{"compound": "Zr transport along the (11-21)/[1-100] symmetric tilt grain boundary in hexagonal close-packed Ru", "method": "r2SCAN", "remark": "this method missed its lab check", "energy of the substitutional Zr above the most stable state of Zr there [eV]": 0.00, "energy of the pair of substitutional Zr and a vacancy on Ru sites above the most stable state of Zr there [eV]": 1.22}